First-principles data

Crystal, Space group, Method, Total magnetic moment per atom [μB per atom]
Rb2CaNpO4, P2/m, r2SCAN+U, 0.38
Sr2CeUO6, P21/c, r2SCAN+U, 0.00
Zr5Mg24, I-43m, DFT-r2SCAN, 0.17
NpCdRbTe3, P2_1/m, r2SCAN+rVV10, 0.67
ZnPd3Mn, Cmcm, DFT-r2SCAN, 0.00
AlZn2Sr5, I4/mcm, DFT-r2SCAN, 0.04
Hf2CoNi, Fm-3m, DFT-r2SCAN, 0.10
Ni3Ba2N2, Aea2, DFT-r2SCAN, 0.17